Simulation summary

## graphite (C) (#194), +1% (0001) biaxial strain
r2SCAN+rVV10 results
remark: without LO-TO splitting
highest phonon wavenumber at q = 0 (without LO–TO splitting): 1515 cm⁻¹
experiment: unstrained C (hexagonal graphite, P63/mmc): highest zone-centre phonon 1588 cm⁻¹ (298 K, E1u mode, infrared-active, infrared reflectance)

## hexagonal TlScS2 (#194), +2% (0001) biaxial strain
PBEsol results
remark: without LO-TO splitting
highest phonon wavenumber at q = 0 (without LO–TO splitting): 343 cm⁻¹

## Sr2NbZrO6 (P4/mmm)
MACE-MPA-0 (machine-learned potential) results
remark: without LO-TO splitting
highest phonon wavenumber at q = 0 (without LO–TO splitting): 653 cm⁻¹

## GeWTe8 (P422)
PBEsol results
remark: without LO-TO splitting
highest phonon wavenumber at q = 0 (without LO–TO splitting): 171 cm⁻¹

## monoclinic PtAgCu3 (#8)
EAM (force field) results
remark: without LO-TO splitting
highest phonon wavenumber at q = 0 (without LO–TO splitting): 235 cm⁻¹

## hexagonal Be2LuN2Cl (#187)
PBE results
remark: without LO-TO splitting
highest phonon wavenumber at q = 0 (without LO–TO splitting): 807 cm⁻¹

## rhombohedral RuIrSi4 (#166)
MACE-MPA-0 (machine-learned potential) results
remark: without LO-TO splitting
highest phonon wavenumber at q = 0 (without LO–TO splitting): 329 cm⁻¹

## tetragonal Li2GaPTe (#123)
PBEsol results
remark: without LO-TO splitting
highest phonon wavenumber at q = 0 (without LO–TO splitting): 422 cm⁻¹